According to PET-OMAD-S (machine-learned potential), In2AlPSb2 in Cm (-0.8% biaxial strain in the (001) plane) has a strain energy per atom of 0.895 meV per atom and a half-trace of the in-plane stress tensor (compression negative) of -0.623 GPa.
At the r2SCAN level, trigonal InAlN2 in P3m1, trigonal (-1.5% uniaxial strain along [0001]) shows a strain energy per atom of 2.775 meV per atom and a σ (uniaxial, tension positive) of -4.475 GPa.
According to PBE, orthorhombic Ag2ClBr in Imma, orthorhombic (+3.6% biaxial strain in the (001) plane) has a strain energy per atom of 6.140 meV per atom and a half-trace of the in-plane stress tensor (compression negative) of 1.271 GPa.
At the SevenNet-0 (machine-learned potential) level, hexagonal lanthanum oxysulfide (+1.2% biaxial strain in the (10-10) plane) shows a strain energy per atom of 2.526 meV per atom and a half-trace of the in-plane stress tensor (compression negative) of 1.669 GPa.
At the PET-OMAD-S (machine-learned potential) level, cubic W4GaS8 in F-43m, cubic (+1.5% biaxial strain in the (001) plane) shows a strain energy per atom of 3.958 meV per atom and a half-trace of the in-plane stress tensor (compression negative) of 2.321 GPa.
According to PBEsol, orthorhombic MnFe2Co2 in Fmmm, orthorhombic (+1.5% biaxial strain in the (001) plane) (remark: doubtful) has a strain energy per atom of 5.285 meV per atom.
According to MACE-MPA-0 (machine-learned potential), anatase-type zirconia (-2.25% uniaxial strain along [001], other dimensions held) has a strain energy per atom of 4.643 meV per atom and a σ (uniaxial, tension positive) of -4.479 GPa.
At the PBE+D3(BJ) level, Ti2Sn2S7Se in P3m1 (+2.4% uniaxial strain along [1-100], other dimensions held) shows a strain energy per atom of 4.058 meV per atom and a σ (uniaxial, tension positive) of 2.759 GPa.
At the SevenNet-l3i5 (machine-learned potential) level, tetragonal La2ZnTi3O10 in I-4m2, tetragonal (-0.5% biaxial strain in the (001) plane) shows a strain energy per atom of 0.427 meV per atom and a half-trace of the in-plane stress tensor (compression negative) of -1.080 GPa.
At the SevenNet-l3i5 (machine-learned potential) level, orthorhombic MnFe2Co8Ni in Cmm2, orthorhombic (-3.6% biaxial strain in the (001) plane, other dimensions held) shows a strain energy per atom of 28.27 meV per atom and a half-trace of the in-plane stress tensor (compression negative) of -7.785 GPa.
At the rev-vdW-DF2 level, paraelectric lithium niobate in R-3c, rhombohedral (-3% biaxial strain in the (0001) plane) shows a strain energy per atom of 17.53 meV per atom and a half-trace of the in-plane stress tensor (compression negative) of -8.946 GPa.
At the PET-OMat-S (machine-learned potential) level, NbCrN in P4/nmm (+1.2% biaxial strain in the (001) plane) shows a strain energy per atom of 6.035 meV per atom and a half-trace of the in-plane stress tensor (compression negative) of 6.944 GPa.